Simulation summary

[r2SCAN+rVV10 shifted to the HSE06 gap] CuTl2RbO2 (space group Pnnm, no. 58): calculated excess of the optical onset over the energy gap = 0.19 eV, direct absorption onset at α = 10 μm⁻¹ = 2.80 eV, linear absorption coefficient (direct transitions, 589 nm) = 2.2 per μm, ideal solar conversion efficiency of a 0.5 micron thick PV cell without phonon-assisted absorption = 25.0 %
[r2SCAN+rVV10 shifted to the HSE06 gap] C12H12Cl2N4O4Pd (space group Cc, no. 9): RI (long-wavelength limit) = 1.88, ε_∞ = 3.53, RI at 589 nm = 1.97, Δn(λ → ∞) = 0.366, birefringence (λ = 589 nm) = 0.476, reciprocal dispersive power = 12
[r²SCAN] Sc3In3TiS8 (space group R-3m): intraband plasma frequency = 0.32 eV, root mean square (RMS) electron velocity on the Fermi surface = 2.10 ×10⁵ m/s, minimum plasma frequency = 0.26 eV, maximum plasma frequency = 0.41 eV, electrical resistivity times electron mean free path (ρ·λ) for transport along the best axis = 871 ×10⁻¹⁶ Ω m²
[r2SCAN+rVV10] SbTe (space group Imm2, no. 44): ⟨q_Bader⟩(Sb) = 0.35 e, ⟨q_Bader⟩(Te) = -0.35 e
[r²SCAN] CuSeO3 (space group P-1): elastic constant C45 = 7.6 GPa, elastic constant C46 = -0.1 GPa, elastic constant C56 = 2.6 GPa
[r2SCAN+rVV10] Sn2GeTe3 (space group Pm, no. 6): n-type DOS effective mass = 0.20 mₑ, conduction band effective density of states N_c at 300 K = 2.3e+18 cm^-3, energy distance from the lowest conduction band to the next = 0.11 eV, hole effective mass = 0.095 mₑ, effective hole mass for density of states calculations = 0.10 mₑ, effective DOS N_v (T = 300 K) = 7.9e+17 cm^-3
[r2SCAN+rVV10] C5H9CdClN2S3 (space group P-1, no. 2): ⟨q_Bader⟩(N) = -1.41 e, ⟨q_Bader⟩(H) = 0.11 e, ⟨q_Bader⟩(Cd) = 1.24 e, ⟨q_Bader⟩(C) = 0.12 e, ⟨q_Bader⟩(S) = 0.24 e, ⟨q_Bader⟩(Cl) = -0.68 e
[r²SCAN] ordered TiNiCuIn0.5Al0.5 (space group P-4m2, no. 115): formation enthalpy = -0.39 eV per atom
[HSE] Mn3Cr3W2O16 (space group P1): calculated bandgap = 1.92 eV
[r2SCAN+rVV10] YBa2Sb2 (space group Ibam, no. 72): density of states at the Fermi level with spin-orbit coupling = 0.40 per eV per atom
[r2SCAN+rVV10] TaTi2S6 (space group C2/m, no. 12): formation enthalpy = -1.41 eV per atom
[HSE] UCeBa2O6 (space group C2/m, no. 12): calculated direct band gap = 2.95 eV
[r²SCAN] ordered Sr0.25Ca0.75Ni2 (space group R3m, no. 160): EFG V_zz (Sr) = -0.22 ×10²¹ V/m², Sr-site field-gradient asymmetry parameter = 0.00, absolute value of eQV_zz/h at the strontium nucleus = 1.63 MHz, Sr NQR frequency ν_NQR (highest line) = 0.272 MHz
[r²SCAN] YMo3B7 (space group Pnma): bulk modulus = 264 GPa
[r²SCAN] PuNp2U3N6 (space group C2/m, no. 12): density of states at the Fermi level with spin-orbit coupling = 0.91 per eV per atom
[r²SCAN] Pt5ScSi (space group P4/mmm, no. 123): elastic constant C11 = 325 GPa, elastic constant C12 = 198 GPa, elastic constant C13 = 154 GPa, elastic constant C33 = 343 GPa, elastic constant C44 = 86.0 GPa, elastic constant C66 = 142 GPa
[r²SCAN] ReSr3H7 (space group P6_3/mmc, no. 194): m_e* = 1.00 mₑ
[r2SCAN+rVV10 shifted to the HSE06 gap] C8H16CuN4O2 (space group P-1, no. 2): principal index of refraction at λ = 589 nm with vibration direction 42° from c = 1.54, refractive index for 589 nm light polarised at an angle of 48° to the a-axis = 1.60, refractive index for 589 nm light polarised at an angle of 21° to the b-axis = 1.80
[r²SCAN] Ga3Au4MgBa2 (space group P-4m2, no. 115): width of the energy range where the principal components of Re ε differ in sign = 0.00 eV, mean imaginary part of the interband dielectric function from 800 to 2500 nm = 32
[r²SCAN] EuBN2 (space group R-3c, no. 167): ⟨q_Bader⟩(Eu) = 1.81 e, ⟨q_Bader⟩(B) = 2.23 e, ⟨q_Bader⟩(N) = -2.02 e
[r²SCAN] NiCu (space group Pnma): density of electronic states at ε_F = 0.79 per eV per atom
[r2SCAN+rVV10] Sn2AgCaSe4 (space group P2/m, no. 10): barycentre of the filled part of the Se 4p band referenced to the Fermi energy = -3.01 eV
[r²SCAN] IrRh3Ca2P4 (space group P-4m2, no. 115): ⟨q_Bader⟩(Ca) = 1.40 e, ⟨q_Bader⟩(Rh) = -0.38 e, ⟨q_Bader⟩(Ir) = -0.49 e, ⟨q_Bader⟩(P) = -0.29 e
[r2SCAN+U+rVV10 shifted to the HSE06 gap] Ti2Br3Cl3 (space group Pm): RI (long-wavelength limit) = 2.02, ε_∞ = 4.08, RI at 589 nm = 2.11, Δn(λ → ∞) = 0.216, birefringence (λ = 589 nm) = 0.269, direct absorption onset at α = 1 μm⁻¹ = 2.52 eV
[r²SCAN] Ta4GeC2N (space group P-6m2, no. 187): intraband plasma frequency = 5.20 eV, root mean square (RMS) electron velocity on the Fermi surface = 6.37 ×10⁵ m/s, interconnect figure of merit ρλ = 12.0 ×10⁻¹⁶ Ω m², minimum plasma frequency = 3.80 eV, maximum plasma frequency = 5.77 eV, electrical resistivity times electron mean free path (ρ·λ) for transport along the best axis = 10.1 ×10⁻¹⁶ Ω m²
[HSE] CuEuSb (space group P6_3/mmc, no. 194): calculated energy gap for one spin direction = 0.49 eV
[r²SCAN] Sr2RhRuO8 (space group P1): calculated direct-gap volume deformation potential a_V = -1.21 eV, d ln μ/d ln V of the magnetic moment μ = 0.23, K = 57.9 GPa
[r²SCAN] InNi2Ti2 (space group P4/mbm, no. 127): elastic constant C11 = 241 GPa, elastic constant C12 = 120 GPa, elastic constant C13 = 101 GPa, elastic constant C33 = 234 GPa, elastic constant C44 = 77.6 GPa, elastic constant C66 = 80.2 GPa
[r²SCAN] CuPd5Ni2 (space group I4/mmm, no. 139): mean Bader atomic volume of nickel = 11.2 Å3, mean Bader atomic volume of palladium = 15.3 Å3, mean Bader atomic volume of copper = 11.0 Å3
[HSE] Cu2Sr2S3 (space group C2/m, no. 12): calculated bandgap = 2.39 eV
[r²SCAN] GaRhNb (space group P6_3/mmc, no. 194): width of the energy range where the principal components of Re ε differ in sign = 0.00 eV, mean imaginary part of the interband dielectric function from 800 to 2500 nm = 36
[r²SCAN] Au14CrSb (space group Amm2, no. 38): density of electronic states at ε_F = 0.29 per eV per atom